DFT results

Bi2SeTe2, sheet by PBE (remark: without LO-TO splitting) => highest phonon wavenumber at q = 0 (without LO–TO splitting) 154 1/cm
Au2GaAlS4 (space group No. 82), pressurized to 3 GPa by HSE06@PBE => calculated bandgap energy 1.34 eV
GaI3, two-dimensional (2D) nanosheet by LDA => ionization potential 6.10 eV
Mg3Cd4SeTe6 (space group No. 8), biaxially strained by -2% in the (001) plane by LAK => calculated bandgap energy 2.03 eV